First-principles data

r²SCAN+rVV10 gives an isolated slab with 6 metal-atom layers built from bulk P42/nmc HfO2 in the (101) orientation (indexed on a 3.6 × 3.6 × 5.2 Å cell, bare, doped with 1 Ce for Hf per 45 Å² cell, dopants in the outermost cation layer) (remark: this method missed its lab check; the doped film is only metastable) a segregation energy from the film's middle (negative if favorable) of -1.211 eV per Ce.